DFT results

| Formula | System | Method | Remark | Equilibrium charge state for E_F = E_VBM of a-HfO2 [e] | Most stable charge state when E_F lies at the CBM of a-HfO2 [e] |
|---|---|---|---|---|---|
| Al on Hf's site near the interface of amorphous HfO2 on amorphous Al2O3 | 1.1 Å into the amorphous HfO2 from interface 2, at a site bonded to 6 O | TASK | one site in one model; shallow levels aren't counted | 0.00 | -1 |
| O vacancy decorated with NH near the interface of amorphous HfO2 on amorphous SiO2 | d_int = 5.5 Å (in a-SiO2, from interface #1) | HISS | one site in one model; shallow levels aren't counted | 2 | 0.00 |